Calculated properties

Formula, Space group, System, Method, Remark, me* [m0]
NaInGeS4, "I-4, No. 82", -, r2SCAN meta-GGA, -, 0.40
CaTaNO2, "I4/mcm, No. 140", -, GAM, -, 0.36
ZnY2GeN4, "I-42m, No. 121", -, GGA-PBEsol, -, 0.23
Li4Bi2Al2Se3S5, "P1, No. 1", on the lattice of Li4Tl2Al2Se3S5, GGA-PBEsol, -, 0.55
SrNa2SiTe4, I222, -, HSE06 hybrid DFT, -, 0.37
In4Al3N7, "R3m, No. 160", on the lattice of Sc4Al3N7, r2SCAN meta-GGA, -, 0.24
RbAuF6, "R-3, No. 148", -, vdW-DF-C09, doubtful, 5.69
RbK4CuBi2, "R-3m, No. 166", -, rSCAN, -, 0.16
Cd3HgZnS5, R3m, -, DFT-LDA, -, 0.08
NaCaIrH6, "P4/nmm, No. 129", "+1.6% biaxial strain in the (001) plane, other dimensions held", GGA-PBEsol, -, 0.53
C14H10N4O4, "P-1, No. 2", -1.6% uniaxial strain along [100], HSE06+D3(BJ), doubtful, 4.07
sulfur dioxide, "Aea2, No. 41", -, rev-vdW-DF2, -, 2.51
C14H6Br2O2, "P-1, No. 2", at 6 GPa, HSE06+D3(BJ), doubtful, 1.71
Zr4Pt4SnGeSi2, "Pm, No. 6", -2.4% uniaxial strain along [001], HSE06 hybrid DFT, doubtful, 0.97
C2H4P4, Cc, -, MS-B86bl, doubtful, 5.18
C18H8N4O2, C2/m, -, rVV10, doubtful, 1.32
In3Ga2AlP6, Pm, at 1.5 GPa, GGA-PBEsol, -, 0.12
hafnium disulfide, "P-3m1, No. 164", on the lattice of HfSe2, r2SCAN+D3(BJ), -, 0.76
SnSiO3, R3m, -, r2SCAN meta-GGA, -, 0.32
CdHgZn3Se5, "R3m, No. 160", -, r2SCAN meta-GGA, -, 0.08
Ag3AlGa2S6, "P31c, No. 159", +1.6% uniaxial strain along [11-20], SG4, doubtful: the result may have an error that comes from the set-up or the analysis, 0.37
C4O2Se4, "P21/c, No. 14", "+1.5% biaxial strain in the (010) plane, other dimensions held", rVV10, -, 1.88
C4H16Cl6N2Pt, Immm, at 2 GPa, rVV10, -, 1.10
Ag3HfF7, "Cm, No. 8", -1.2% uniaxial strain along [100], r2SCAN meta-GGA, -, 0.66
AuNbN2, R-3m, -, SCAN, doubtful: the gap is so narrow that the bands may be inverted, 0.08
Al4B3As7, Imm2, -, SCAN, doubtful, 0.30
CI3F, "Pnma, No. 62", at 3 GPa, rVV10, doubtful, 1.19
MnPdO4, "C2/m, No. 12", -, rev-vdW-DF2, doubtful, 2.05
Rb2Pt3S4, Fmmm, -1% biaxial strain in the (001) plane, GGA-PBEsol, doubtful, 0.83
Ag2PtF6, "P-3m1, No. 164", -, GGA-PBEsol, -, 1.16
carbon disulfide, "Pnma, No. 62", -, MVS, doubtful, 1.51
NaAg2AlCl6, R3, +2.4% biaxial strain in the (10-10) plane, r2SCAN meta-GGA, -, 0.37